Calculated properties

monoclinic Ba₂NNi₂Sn₂ in C2/m, No. 12 by r2SCAN -> reflectance (450 nm) 41 %, reflectance (550 nm) 43 %, reflectance (633 nm) 45 %, reflectance (650 nm) 45 %
Sm(NH2SO3)3·H2O in P-1 by r2SCAN+rVV10 (remark: 4f levels left out) -> energy above hull 73 meV/atom, density 2.92 g/cm³
trigonal AlIrO₆Pt in P3̄1c, No. 163 by r2SCAN -> nearest neighbours (Al–O) 1.88 Å, nearest neighbours (Ir–O) 1.95 Å, nearest neighbours (Pt–O) 2.02 Å
hexagonal Cu₃Mg₂Zn in P6₃/mmc, No. 194 by r2SCAN -> states at the Fermi level per eV per atom of its element (Cu 3d) 0.080, states at the Fermi level per eV per atom of its element (Zn 3d) 0.005